Computed values

We ran r2SCAN+rVV10 on rhombohedral NpRb₃Sb₃Se₈ [R3̄m, No. 166] and found that its effective mass of holes in the a–b plane is 0.60 mₑ and its mh* (∥ c) is 3.7 mₑ.
When trigonal OTi₆ [P3̄1c, No. 163] is calculated with r²SCAN, the real part of the relative permittivity at 633 nm is 3.9 and the imaginary dielectric function ε2(633 nm) is 26.
When Fr2LiF3 [C2/m] is calculated with r²SCAN, the average volume per atom is 22.1 Å³ per atom.
When KBaSbS4 [P21/m] is calculated with r2SCAN+rVV10, the theoretical Eg^dir (with SOC) is 2.24 eV.
We ran r²SCAN on rhombohedral Ca₂Rh₉Y [R3̄m, No. 166] and found that its C11 is 250 GPa, its C12 is 123 GPa, its C13 is 97.3 GPa, its C33 is 279 GPa, its C44 is 42.1 GPa and its C14 is 16.3 GPa.
We ran r²SCAN on tetragonal AuGeZr₄ [P4/mcc, No. 124] and found that its imaginary part of the dielectric constant due to interband transitions at 3 eV is 11 and its imaginary part of the dielectric constant due to interband transitions at 5 eV is 8.5.
We ran r²SCAN on tetragonal Al₂CrW [P4mm, No. 99] and found that its free-carrier plasma energy without interband screening is 4.08 eV, its lowest of the three principal unscreened plasma energies is 2.49 eV, its lowest-energy plasmon is 19.85 eV, its fraction of incident sunlight absorbed by an opaque specimen is 50 %, its visible light transmittance of a 10 nm film is 17 % and its width of the hyperbolic frequency range is 0.21 eV.
We ran r²SCAN on trigonal B₂Cs₃O₆Sr [P3̄m1, No. 164] and found that its theoretical band gap of the insulating spin channel is 4.07 eV.
When Sr2CoGe2O7 [P-421m] is calculated with r2SCAN+U, the average Bader volume of Sr is 17.5 Å3, the average Bader volume of Co is 11.3 Å3, the average Bader volume of Ge is 8.4 Å3 and the average Bader volume of O is 16.5 Å3.
We ran r²SCAN on rhombohedral BaF₆Pb [R3̄, No. 148] and found that its linear pressure coefficient of Eg is -14.3 meV/GPa, its theoretical band-gap deformation potential dE_g/d ln V is 0.61 eV, its theoretical V(∂Eg^dir/∂V) is 1.04 eV and its hydrostatic bulk modulus is 42.5 GPa.
When trigonal Br₆GaKZr [P3̄1c, No. 163] is calculated with r2SCAN+rVV10, the Vzz at the Br nucleus is 11.3 ×10²¹ V/m², the ηQ(Br) is 0.98, the unsigned quadrupole coupling constant (QCC) of Br is 84.7 MHz and the highest nuclear quadrupole resonance frequency of bromine is 48.7 MHz.
We ran r2SCAN+U on triclinic MnNbO₃ [P1̄, No. 2] and found that its mh* (3° from a) is 1.5 mₑ, its effective mass of holes at an angle of 13° to [011̄] is 3.5 mₑ and its effective mass of holes at an angle of 7° to [11̄1̄] is 22 mₑ.
We ran r2SCAN+rVV10 on orthorhombic GaRbTe [Cmcm, No. 63] and found that its formation energy is -0.72 eV/atom.
When monoclinic Ga₂PdSn [P2₁/m, No. 11] is calculated with r²SCAN, the Pd 4d contribution to N(EF) in states per eV per Pd atom is 0.18, the Ga 4s contribution to N(EF) in states per eV per Ga atom is 0.098, the Ga 4p contribution to N(EF) in states per eV per Ga atom is 0.26, the Sn 5s contribution to N(EF) in states per eV per Sn atom is 0.10 and the Sn 5p contribution to N(EF) in states per eV per Sn atom is 0.34.
We ran r²SCAN on cubic Cu₄GdTl [F4̄3m, No. 216] and found that its electron occupation of the 5d subshell per gadolinium atom is 2.4, its occupied Gd 5d band centre relative to EF is -3.23 eV, its electron occupation of the 4f subshell per gadolinium atom is 7.1, its occupied Gd 4f band centre relative to EF is -5.45 eV, its electron occupation of the 3d subshell per copper atom is 9.7 and its occupied Cu 3d band centre relative to EF is -3.22 eV.
We ran r2SCAN+rVV10 on monoclinic Ag₂CeTe₄Tl₂ [C2/m, No. 12] and found that its C11 is 42.4 GPa, its C12 is 28.2 GPa, its C13 is 28.4 GPa, its C22 is 58.6 GPa, its C23 is 20.2 GPa and its C33 is 60.8 GPa.